First-principles data

Calculations on CdI2-type ZrSe2 with LDA yield an elastic stiffness coefficient c44 of 14.22 GPa and a Hill-averaged Poisson ratio of 0.220.